DFT results

Q: What does r2SCAN+rVV10 give for a single S adatom on the Cu(100) surface (remark: this method missed its lab check on barriers)?
A: The lowest hopping diffusion barrier is 0.961 eV.